Formula; System; Functional; Result
[Ce(H2O)8]3+ (solvent: water); square antiprismatic, doublet; B3LYP-D4/C-PCM with no outer waters; "O–H bond length for the most positively charged H 0.971 Å; vibrational ZPE 493.0 kJ/mol; CN(Ce) 8"
[Fe(C7H6N2)(OH)(H2O)4]²⁺ in aqueous solution; "octahedral, sextet, ligand bound by 1 ring N, protonated at ring N; ligand, in any protonation state: benzimidazole"; B3LYP-D4/C-PCM with no outer waters; "O–H bond length for the most positively charged H 0.972 Å; vibrational ZPE 611.0 kJ/mol; CN(Fe) 6"
[Al(C2H4NO2)(H2O)4]²⁺ in aqueous solution; "octahedral, singlet, ligand bound by 1 O on N and 1 carbonyl O, protonated at amide N; ligand, in any protonation state: acetohydroxamate"; B3LYP-D4/C-PCM with no outer waters; "O–H bond length for the most positively charged H 0.973 Å; vibrational ZPE 448.9 kJ/mol; CN(Al) 6"
aqueous [In(NH2OH)(OH)(H2O)4]²⁺; "octahedral, singlet, ligand bound by 1 O on N, protonated at amine N; ligand, in any protonation state: hydroxylamine"; B3LYP-D4/C-PCM with no outer waters; "O–H bond length for the most positively charged H 0.973 Å; vibrational ZPE 406.3 kJ/mol; CN(In) 6"